{"formula": "SrPtP", "sg": "P63/mmc", "xc": "r2SCAN+rVV10", "density [g/cm³]": 8.00, "energy above competing phases [meV/atom]": 19, "cohesive energy [eV/atom]": 5.10, "states at Fermi level [per eV per atom]": 0.49}
{"formula": "monoclinic AgFI2O5", "sg": "Pc", "xc": "r2SCAN meta-GGA", "density [g/cm³]": 5.11, "energy above competing phases [meV/atom]": 32, "cohesive energy [eV/atom]": 2.72}